Crystal, Case, Theory, Remark, Result
adsorbate-free Ru(0001) surface, "ordered monolayer of the carboxylic acid C11H5F17O2 (R-COOH → RCOO* + ½ H2, R = 1H,1H,2H,2H-perfluorodecyl)", BEEF-vdW on rev-vdW-DF2 geometries, this kind of calculation missed its lab check, "most stable coverage by energy per molecule (among 2.27, 2.65 and 3.17) 2.65 molecules/nm²"
amorphous InGaZnO4, "Ga atom (bonded to 4 O at 1.86 to 1.93 Å), defect-free, quenched sample 4", LAK on r2SCAN geometries, such values missed their lab check; a learned potential made the glass, C_Q(⁷¹Ga) 14.8 MHz
(101) surface of α-cristobalite SiO2 with 4.9 Q³ silanols/nm², "band of the Mo-Cl stretch of Cl bonded to Mo (one mode per cell) at the reacting site after the step O-MoCl4* + H2O + H2O → O-MoCl3(OH)* + HCl + H2O (earlier: MoCl5 binds at O-H and loses Cl as HCl), computational cell 1.6 nm² in area", rev-vdW-DF2, "such values missed their lab check in r2SCAN+rVV10; the product may have lower forms; less sure, as it couples to atoms that were held", harmonic vibrational frequency 403 cm-1
amorphous HfO2 with 6.7 F per nm², "Cl atom (bonded to Hf of the surface) of reacted MoO2Cl2 (split into ClMoO2 (on Hf and O) and Cl (on Hf)), coverage 0.84 per nm²", r2SCAN on r2SCAN+rVV10 geometries, "one small patch, and a learned potential made the glass; the surface is metastable, as it has a lower form; other products may be lower", "Cl Bader charge (ground state) -0.69 e; Bader charge on Cl in the core-hole state, including the charge of the hole 0.05 e; ΔN_Bader of the adsorbate (core-hole state minus ground state, overestimates charge transfer) 0.20"